Computed values

F on O's site in ZrSiO4 (space group I41/amd) (charge 0, spin 1/2, about Cs symmetry, nucleus: Zr with 8 O at 2.12 to 2.31 Å, 3.63 Å from the atom with the most spin) was studied in DFT-HSE06 (remark: hardly checked against measurements for such a metal; this charge is never the stable one; much of the isotropic part may be the PAW potential's error; the isotropic part is numerically unsure by about 3 MHz; the orbital term is left out, and may be large; the isotropic part lacks core polarization), where its smallest-magnitude principal value of the ⁹¹Zr hyperfine tensor equals -10.4 MHz, its ⁹¹Zr principal hyperfine coupling constant of intermediate magnitude equals -11.5 MHz and its A(⁹¹Zr) principal value (largest in magnitude) equals -13.1 MHz.
Zr on Al's site next to interstitial H in α-Al2O3 (space group R-3c) (charge -1, spin 1/2, about C1 symmetry, nucleus: Zr with 1 H at 1.77 Å and 6 O at 2.07 to 2.22 Å, part of the defect and with the most spin) was studied in DFT-HSE06 (remark: hardly checked against measurements for such a metal; much of the isotropic part may be the PAW potential's error; the isotropic part is numerically unsure by about 3 MHz; the orbital term is left out, and may be large; the isotropic part lacks core polarization), where its smallest-magnitude principal value of the ⁹¹Zr hyperfine tensor equals 102 MHz, its ⁹¹Zr principal hyperfine coupling constant of intermediate magnitude equals 110 MHz and its A(⁹¹Zr) principal value (largest in magnitude) equals 181 MHz.
Within DFT-HSE06, Si substituting for Zr next to Al substituting for Zr in monoclinic zirconia (space group P21/c) (charge 0, spin 1/2, about C1 symmetry, nucleus: Zr with 7 O at 2.04 to 2.36 Å, 2.16 Å from the atom with the most spin) (remark: a lower, rearranged state exists; the isotropic part is numerically unsure by about 3 MHz; the isotropic part lacks core polarization) is found to have a smallest-magnitude principal value of the ⁹¹Zr hyperfine tensor of 7.39 MHz, a ⁹¹Zr principal hyperfine coupling constant of intermediate magnitude of 8.38 MHz and an A(⁹¹Zr) principal value (largest in magnitude) of 9.09 MHz.